First-principles data

Crystal; Symmetry; Theory; Remark; Energy of mixing from Na5CuAs2 and Na5LiAs2 in the R-3m structure [meV/atom]
Na10LiCuAs4; P2/m; DFT-r2SCAN; doubtful: it includes the strain energy of another functional's geometry; 1.879